{"formula": "ScMoGe", "sg": "P-62m", "xc": "Meep, on r2SCAN", "wire-grid extinction ratio (ER) at λ = 365 nm [dB]": 33.3, "transmittance of the wire-grid polariser at a wavelength of 365 nm [%]": 66}